Simulation summary

At the r2SCAN+rVV10 level, the reaction PH2* + H* → PH* + H2(g) (elimination from an adsorbed fragment; the group's H leaves with the other site's H, and its P atom bonds to that site) at the two atoms of one dimer (Si-PH2 and Si-H) on otherwise H-covered Si(001)-2×1 (2.36 nm² cell) shows a change in activation barrier due to zero-point energy of -0.13 eV and a ΔZPE of reaction (to separated products) of -0.15 eV.